First-principles data

| crystal | space group | system | method | remark | ΔE_sub [eV] |
|---|---|---|---|---|---|
| Hf5ZrC4N2 | P3m1 | Cl replacing C (site 1 of 4), 1/16 substitution | TM | doubtful: it includes the strain energy of another functional's geometry | 3.0 |
| La2Ir3PdAl4 | P-4m2 | Au replacing Pd, 1/4 substitution | r²SCAN+SOC | doubtful: it includes the strain energy of another functional's geometry | 0.6 |
| Ti5MnIr6 | P2/m | Ta replacing Ti (next to 8 Ir and 4 Ti), 1/10 substitution | HSE06 | not the ground state; doubtful: it includes the strain energy of another functional's geometry | 0.8 |
| CaPdAl6 | P4/mmm | In replacing Pd, 1/4 substitution | MACE-MPA-0 (machine-learned potential) | - | 3.0 |
| CaCuAl | P31m | Ga replacing Al, 1/9 substitution | HSE06 | doubtful: it includes the strain energy of another functional's geometry | -0.2 |
| α-silver aluminum oxide | - | Cu replacing Al, 1/7 substitution | HSE06 | doubtful: it includes the strain energy of another functional's geometry | 7.0 |
| BaPt2Ga2 | I4/mmm | K substituting for Ba, 1 in 5 | SG4 | doubtful: it includes the strain energy of another functional's geometry | 1.9 |
| ordered Mg0.75Hg0.25Se | Pmn21 | Au replacing Hg, 1/4 substitution | PBEsol | - | 1.7 |
| MgBi2O6 | P42/mnm | W substituting for Bi, 1 in 8 | WC | - | -6.5 |
| Hf2PdGe2 | P4/mbm | Al replacing Ge, 1/12 substitution | r2SCAN | - | 0.1 |
| Mg2PtSn | P4/mmm | Cu replacing Pt, 1/8 substitution | r2SCAN | - | 1.7 |
| ordered W0.375Mo0.625 | Im-3m | Pb replacing Mo (next to 8 Mo), 1/20 substitution | HSE06 | doubtful: it includes the strain energy of another functional's geometry | 2.3 |
| Mg2C3 (dimagnesium tricarbide) | C2/m | Si replacing C (5-fold site), 1/36 substitution | PBEsol | - | 2.1 |
| SrTiSn3 | P63/mmc | Nb replacing Ti, 1/6 substitution | HSE06 | - | 0.2 |
| parahibbingite (H3Fe2O3Cl) | - | Co replacing Fe (4-fold site), 1/8 substitution | HSE06 | doubtful: it includes the strain energy of another functional's geometry | 0.0 |
| Mg2CdZnO4 | P-4m2 | Ag replacing Zn, 1/8 substitution | LDA | doubtful: it includes the strain energy of another functional's geometry | 4.0 |
| 1T-titanium(IV) selenide | P-3m1 | Mn replacing Ti, 1/9 substitution | MACE-MPA-0 (machine-learned potential) | doubtful: it includes the strain energy of another functional's geometry | 2.0 |
| K2Hg2SO3Cl4 | P21/m | In replacing Hg (next to 2 Cl), 1/4 substitution | HSE06 | - | -0.3 |
| MoNiCu2 | P4mm | Pt replacing Ni, 1/8 substitution | r²SCAN+rVV10 | - | -0.5 |
| TiMoAlN | P63mc | Sb replacing Mo, 1/8 substitution | r²SCAN+D3(BJ)-ATM+SOC | - | 3.9 |
| SrO6Br2 | Cc | S replacing O (site 6 of 6), 1/24 substitution | r²SCAN+rVV10 | doubtful: it includes the strain energy of another functional's geometry | 1.9 |
| Mg7Y3Ru | P63/mmc | Ta substituting for Y, 1 in 12 | r²SCAN+SOC | doubtful: it includes the strain energy of another functional's geometry | 2.0 |
| Hf6RuGa2 | P-62m | Cd replacing Ga, 1/6 substitution | r2SCAN | doubtful | 1.6 |
| Mg2Ni3B | R-3m | Al replacing Ni, 1/12 substitution | HSE06 | - | -0.2 |